First-principles data

formula & space group & case & method & remark & electron affinity [eV] \\
\hline
Bi4Sb4Se7STe4 & - & atomically thin sheet & WC & doubtful & 4.77 \\
ZnS (zinc sulfide) & - & thin (10-10)-oriented layer, about 13 Å thick, with Se for the outermost S & r²SCAN & - & 3.62 \\
GeSi5 & I-4m2, tetragonal & (100)-oriented surface, 7.8 Å film, hydrogen-capped & GGA-PBE & - & 3.50 \\
BiSbSe3 & Pnma, orthorhombic & (100)-oriented surface, 5.8 Å film & HSE & - & 4.33 \\
MoSe2 (molybdenum diselenide) & - & atomically thin sheet & HSE & - & 3.82 \\
CaBr2 (calcium bromide) & - & thin (001)-oriented layer, about 11 Å thick, with Pb for the outermost Ca & DFT-LDA & - & 3.47 \\
Mo2SSe3 & C2/m & sheet, 2 layers & DFT-LDA & - & 4.14 \\
LaScO3 (lanthanum scandate) & P6_3/mmc, hexagonal & (10-10)-oriented surface, 12.9 Å film & GGA-PBEsol & - & 2.40 \\